aniline adsorbed on hydroxylated monoclinic ZrO2(001), with 7.5 bridging OH per nm², coverage 0.93 per nm², intact by ωB97M-V//r2SCAN+rVV10 (remark: not checked against measurements) -> adsorption energy (negative if bound) -1.27 eV
near-interface Hf_Si in the HfO₂/Si(001) system, 8.1 Å into the Si from interface 2, the lower (001) face of Si against HfO2, at a site bonded to 4 Si by HISS (remark: one site in one model; a metastable level in HSE06; includes a wider rearrangement of the stack; its depth differs with its charge) -> transition level above valence band of Si (+2/+1) 0.31 eV
homogeneous gas-phase silylation step SiF₄ + SiH₂Cl₂ → SiHCl₂SiF₃ + HF by CCSD(T)//ωB97X-D3(BJ) (remark: not checked against measurements) -> reaction enthalpy at 298 K 173.0 kJ/mol
As at the symmetric Σ17 [001] tilt grain boundary with (530) boundary plane in bcc Mo, one solute atom per 0.87 nm² by DFT-PBEsol (remark: only its sign in r2SCAN was checked against measurements) -> Rice-Wang change in the work of separation per solute atom (negative if embrittling) (solute at its most stable site on either fracture surface) -2.29 eV
tetragonal HfSiO₄ (space group I4₁/amd, #141), Al–Al defect pair (AlSi–AlSi), charge -1, spin 1/2, about Cs symmetry, nucleus: O with 1 Al at 1.81 Å and 2 Hf at 2.19 to 2.33 Å, with the most spin by DD-PBE0 on HSE06 geometries (remark: this charge is never the stable one) -> isotropic ¹⁷O hyperfine coupling a -47.7 MHz, axial ¹⁷O hyperfine coupling b (A∥ = a + 2b) -124 MHz, quadrupole coupling eQVzz/h of ¹⁷O -14.4 MHz, net spin on the atom (in its Voronoi cell) 0.833 electrons
gaseous PhNMe2, name: N,N-dimethylaniline by binary-encounter-Bethe (BEB) theory on G0W0 levels//ωB97X-D3(BJ) (remark: not checked against measurements) -> electron energy at the peak of the ionization cross section 72 eV
InAlP₂ (P-4m2) with a substitutional Mg concentration of 3.4×10²⁰/cm³ (3.12% of Al lattice sites), ordered alloy, periodic array of neutral dopants, at the undoped r2SCAN lattice by DFT (r2SCAN) (remark: not checked against measurements) -> change from spin-orbit coupling in the Fermi level's depth in the band (undoped host with as many holes in rigid bands) 0.024 eV
Zr in place of one Ru atom 4.6 Å below the Ru(10-10) surface by rev-vdW-DF2 (remark: this method missed its lab check on pure metals) -> substitution energy (Zr taken from solid Zr, Ru returned to solid Ru) -0.42 eV
bare GaN (101̄0) substrate, C atom (bonded to 3 H and Si; one of 3 alike) of intact adsorbed SiMe3Cl, coverage 1.01 per nm² by r2SCAN ΔSCF on r2SCAN+rVV10 geometries (remark: not checked against measurements; at best metastable, as a reacted form is lower) -> core-level C 1s binding-energy shift (relative to C bonded to 3 H and Si in gaseous SiMe3Cl) -0.49 eV, initial-state part of the C 1s shift (relative to C bonded to 3 H and Si in gaseous SiMe3Cl) 0.73 eV, final-state (screening) part of the C 1s shift (relative to C bonded to 3 H and Si in gaseous SiMe3Cl) -1.22 eV
gas-phase ligand exchange Rh(C2H4)2(acac) + SiH3N(CH3)2 → Rh(N(CH3)2)(C2H4)2 + SiH3OC(CH3)(CHC(CH3)(O)), acac: acetylacetonate by ωB97X-D3(BJ) -> transition-state entropy at 298 K and 1 bar (relative to the separated reactants, singlet path, step 1 of 2) -225.8 J/(mol K), zero-point contribution to the transition-state enthalpy (relative to the separated reactants, singlet path, step 1 of 2) 10.9 kJ/mol
(112̄0) face of alpha-AlF₃, reaction Al* + 3 F* + 3 H(Me2amd)(g) → Al vacancy + Al(Me2amd)3(g) + 3 HF(g) (Me2amd = N,N'-dimethylacetamidinate) at a top Al atom (originally bonded to 5 F), 1.39 nm² cell by RPBE//r2SCAN+rVV10 (remark: r2SCAN+rVV10 missed its lab check on which materials etch) -> overall reaction energy per atom removed 3.79 eV
Br-substituted TiO₂-terminated tetragonal SrTiO₃(001), initially bare, with 2.5 O per nm² each swapped for 2 Br, 1.21 nm² cell by r2SCAN+rVV10 (remark: a rebuilt layer, which a real surface needn't reach) -> mean Bader charge before the modification (surface Ti bonded to 1 Br of the added atoms) 2.29 e, mean Bader charge after the modification (surface Ti bonded to 1 Br of the added atoms) 2.24 e, mean length of the intact back bonds to O before the modification (surface Ti bonded to 1 Br of the added atoms) 1.931 Å, mean length of the intact back bonds to O after the modification (surface Ti bonded to 1 Br of the added atoms) 1.945 Å
single O₂ molecule on freestanding graphene with a pore formed by removing one six-carbon ring and capping each of the 6 edge atoms with one H, at the transition state for passing through by RPBE-D3(0) on r2SCAN+rVV10 geometries -> net spin moment 1.8 μB
ordered Hf₀.₅Zr₀.₅O₂ (space group Pc, #7), Co dopant on a Hf site (CoHf), polar orthorhombic phase, Hf and Zr in alternate (001) planes, charge +1, spin 1, about C1 symmetry, nucleus: O with 1 Co at 1.88 Å, 1 Hf at 2.14 Å and 2 Zr at 2.15 to 2.30 Å, 1.88 Å from the atom with the most spin by PBEsol on HSE06 geometries (remark: a lower, rearranged state exists; the ground state is unsure; another electronic state than HSE06's) -> isotropic ¹⁷O hyperfine coupling a -0.01 MHz, axial ¹⁷O hyperfine coupling b (A∥ = a + 2b) 2.61 MHz, quadrupole coupling eQVzz/h of ¹⁷O -4.68 MHz, net spin on the atom (in its Voronoi cell) -0.007 electrons
the aqueous cleavage of the In-O bond of In(OH)2(H2O)-OZn(OH)(H2O)2 (a cluster model of an oxide of In, Ga, Zn or Sn, such as IGZO or ITO) by oxalic acid, 3 further explicit waters, etchant at 1 mol/L, a path on which the metal first binds the new group by r2SCAN-D4/SMD//B3LYP-D4 (remark: this method missed its lab check; a structure keeps a stray imaginary mode; includes the metal's uptake of water; the metal may hold too few waters; forms with a further bridge, which can be much lower, were left out) -> Gibbs energy of the product complex relative to the separated reactants (25 °C) -104.9 kJ/mol
otherwise bare GaAs(110) with its in-plane lattice constants changed by +3.0%, reaction CH3* + H* → CH4(g) (recombinative desorption) at two bonded surface atoms (Ga-CH3 and As-H), 1.44 nm² cell by r2SCAN+rVV10 (remark: not checked against measurements) -> reaction energy (to the separated products) -0.08 eV, reaction energy (to the adsorbed products, before desorption) -0.27 eV, desorption energy of the gaseous product 0.19 eV
H-passivated Si(100)-2×1 (one H on every dimer atom) after H-to-Br exchange at an areal density of 0.8 nm⁻², recoil ejection of SiBr from the surface, kick along the outward normal to the group SiBr as a whole, which has 3 Si-Si bonds to the surface and whose Si lies 2.08 Å below the highest atom, 1.18 nm² cell at 0 K by DFT (r2SCAN) (remark: this method missed its lab check on differences between elements' cohesive energies) -> frozen-atom removal energy (to take neutral SiBr far away with every atom frozen) 6.41 eV
polar orthorhombic HfO₂ (space group Pca2₁, #29), F–F defect pair (FO–FO), charge -1, spin 1/2, on the O site with 3 Hf at a mean 2.10 Å and the O site with 4 Hf at a mean 2.18 Å, about C1 symmetry, nucleus: Hf with 6 O at 2.07 to 2.42 Å, with the most spin by DD-PBE0 on HSE06 geometries (remark: hardly checked against measurements for such a metal; this charge is never the stable one; the electron may be partly the host's own; the orbital term is left out, and may be large; the isotropic part lacks core polarization) -> isotropic ¹⁷⁷Hf hyperfine coupling a -2.79 MHz, axial ¹⁷⁷Hf hyperfine coupling b (A∥ = a + 2b) 4.41 MHz
amorphous In-Ga oxide (In:Ga = 3:1), O atom (bonded to 3 In and 1 Ga; 3.19 Å from the defect) at an O vacancy (charge 0; the missing O was bonded to 4 In; nearest metals In at 1.8 Å, In at 2.0 Å, In at 2.4 Å, In at 2.6 Å and In at 3.3 Å) by LAK on r2SCAN geometries (remark: such values missed their lab check; a learned potential made the glass; it may ionize in a larger cell) -> quadrupole coupling C_Q of ¹⁷O -1.33 MHz
bare InAs(110), etch step Br2(g) → Br (on 1 As) + Br (on 1 In) (Br2 breaking its Br-Br bond), 1.57 nm² cell by r2SCAN+rVV10 (remark: not checked against measurements) -> adsorption energy before reaction (negative if bound) -0.87 eV, reaction energy (from the separated reactants to the product) -2.46 eV
the reaction Al(N(CH3)2)3* → Al(N(CH3)2)2* + N(CH3)2* on Al/Ni-terminated NiAl(110) precovered with 3.0 (EtCp) per nm², 1.64 nm² cell by rev-vdW-DF2 (remark: this method missed its lab check on clean surfaces' barriers; it may split as it lands; the layer rearranges into a higher form than its reference, and a lower one may exist) -> activation barrier from the adsorbed reactant 2.11 eV
reaction CH3C(CH2)CH2* → tmm* + H* on Al/Ru-terminated RuAl(110), tmm: trimethylenemethane by r2SCAN+rVV10//rev-vdW-DF2 (remark: the same calculation in rev-vdW-DF2 missed its lab check; a stray imaginary mode, so a lower structure may lie near; the slab's lower magnetic state isn't used) -> activation barrier from the adsorbed reactant 0.62 eV
4H-SiC, P–Mg defect pair (PC–MgSi), 4H polytype, charge 0, spin 1/2, on the quasi-cubic site of C and the quasi-cubic site of Si, about Cs symmetry, nucleus: C with 3 Si at 1.81 to 1.82 Å and 1 Mg at 2.03 Å, 3.56 Å from the atom with the most spin, mean of 2 alike by r2SCAN on HSE06 geometries -> net spin on the atom (in its Voronoi cell) 0.039 electrons
single Ni adatom at a type-A step edge (square microfacet) of Ir(111) by DFT-PBEsol (remark: the same calculation in r2SCAN+rVV10 missed its lab check on metal adatoms; functionals disagree on its spin) -> adsorption energy at the step's foot, from the free atom (negative if bound) -5.747 eV